Computed values

1. As₅Ga₃Sb₂ (space group No. 8): DFT (LDA) (remark: doubtful: the cells may differ in a second way, such as a distortion that only some of them made, so their differences needn't come from the stated change) formation energy -0.08 eV/atom
2. LaNi₂SiSn (space group No. 107): PET-OMat-S (machine-learned potential) formation energy -0.63 eV/atom
3. C₂HfNb (space group No. 123): DFT-PBEsol formation energy -0.83 eV/atom
4. Ag₃Cu₃Sn₂ (space group No. 160): PET-OMat-S (machine-learned potential) formation energy 0.09 eV/atom
5. ordered Ge₀.₅Si₂Sn₀.₅C₂ (space group No. 156): r²SCAN+rVV10 (remark: doubtful: it includes the strain energy of another functional's geometry) formation energy 0.20 eV/atom
6. InLi₂Rh (space group No. 216): DFT-r2SCAN formation energy -0.41 eV/atom
7. Hg2SeTe (space group P3m1): PET-OMat-S+D3(BJ) (machine-learned potential) formation energy -0.11 eV/atom
8. NiCoB2 (space group Pmn21): RPBE (remark: doubtful: it includes the strain energy of another functional's geometry) formation energy -0.27 eV/atom
9. HfZr2CN2 (space group C2/m): DFT-r2SCAN (remark: doubtful: it includes the strain energy of another functional's geometry) formation energy -1.74 eV/atom
10. C₅PtSi₅Sn (space group No. 156): rSCAN (remark: doubtful: it includes the strain energy of another functional's geometry) formation energy -0.03 eV/atom
11. Ag₃In₃SbSn (space group No. 6): DFT (LDA) formation energy 0.03 eV/atom
12. CaTe₃Zr (space group No. 194): PET-OMat-S (machine-learned potential) formation energy -0.85 eV/atom
13. rock salt gallium phosphide (space group No. 225): RPBE+D3 formation energy -0.06 eV/atom [expt.: GaP (zincblende, F-43m): formation enthalpy = -102.5 kJ/mol (300 K)]
14. CrNbO4 (space group Imm2): DFT-PBEsol formation energy -2.29 eV/atom
15. ordered Hf₀.₅Ti₀.₅Si₂ (space group No. 22): DFT-PBEsol (remark: doubtful: it includes the strain energy of another functional's geometry) formation energy -0.61 eV/atom
16. Sn6C5Ge (space group P3m1): MACE-MPA-0 (machine-learned potential) (remark: doubtful: it includes the strain energy of another functional's geometry) formation energy 0.70 eV/atom
17. As₃Ga₂In (space group No. 44): DFT (LDA) formation energy -0.27 eV/atom
18. B₃N₄Sc (space group No. 12): PET-OMAD-S (machine-learned potential) (remark: doubtful: it includes the strain energy of another functional's geometry) formation energy -1.05 eV/atom
19. LiSe₃Ta (space group No. 167): PET-OMAD-S (machine-learned potential) formation energy -0.71 eV/atom
20. Ag2Cu7Sn2Sb (space group P3m1): DFT-PBE formation energy 0.09 eV/atom
21. ordered Ti₁.₅Hf₁.₅AlC₂ (space group No. 164): rSCAN (remark: doubtful: it includes the strain energy of another functional's geometry) formation energy -0.92 eV/atom
22. ordered Hf₀.₂₅Zr₀.₂₅Ti₀.₅O₂ (space group No. 25): DFT-r2SCAN formation energy -3.42 eV/atom
23. IrNi₃ (space group No. 25): SevenNet-0 (machine-learned potential) formation energy 0.01 eV/atom
24. LiBiHf2O6 (space group P4/mmm): SevenNet-l3i5 (machine-learned potential) formation energy -2.55 eV/atom
25. B₂CoFe₂Ni (space group No. 42): MACE-MPA-0 (machine-learned potential) formation energy -0.25 eV/atom
26. CPbSiSn (space group No. 156): SevenNet-l3i5 (machine-learned potential) formation energy 0.60 eV/atom
27. SnO (tin monoxide) (space group No. 36): DFT-r2SCAN (remark: doubtful: it includes the strain energy of another functional's geometry) formation energy -1.27 eV/atom [expt.: SnO (P4/nmm): formation enthalpy = -280.7 kJ/mol (298 K)]
28. ordered Ba₀.₈Sr₀.₂ZrO₃ (space group No. 65): BLYP (remark: doubtful: it includes the strain energy of another functional's geometry) formation energy -3.54 eV/atom
29. B₅InN₆ (space group No. 8): rev-vdW-DF2 (remark: doubtful: it includes the strain energy of another functional's geometry) formation energy -0.79 eV/atom
30. AgAlCo (space group No. 107): DFT-PBEsol formation energy -0.10 eV/atom
31. TiMoAl4 (space group Amm2): DFT-PBE formation energy -0.31 eV/atom
32. GeNiSTe (space group No. 160): DFT-PBEsol formation energy -0.13 eV/atom